First-principles data

transition-state theory on r2SCAN+rVV10 with PBEsol's prefactor gives a single Cl adatom on Rh(110) (remark: this method missed its lab check on barriers; the slab's magnetism may be an artefact) a per-path rate constant for hopping in the lowest-barrier direction at 25 °C of 6.2e+08 s⁻¹, a per-path rate constant for hopping in the lowest-barrier direction at 100 °C of 3.8e+09 s⁻¹, a per-path rate constant for hopping in the lowest-barrier direction at 250 °C of 3.1e+10 s⁻¹ and a per-path rate constant for hopping in the lowest-barrier direction at 400 °C of 9.8e+10 s⁻¹. transition-state theory on r2SCAN+rVV10 predicts that one N atom adsorbed on the Ta-terminated side of a clean θ-TaN(0001) slab (remark: this method missed its lab check on barriers; the slab's magnetism may be an artefact; the prefactor is assumed, and may be tenfold off) has a per-path rate constant for hopping in the lowest-barrier direction at 25 °C of 76000 s⁻¹, a per-path rate constant for hopping in the lowest-barrier direction at 100 °C of 3.7e+06 s⁻¹, a per-path rate constant for hopping in the lowest-barrier direction at 250 °C of 3.4e+08 s⁻¹ and a per-path rate constant for hopping in the lowest-barrier direction at 400 °C of 4.4e+09 s⁻¹.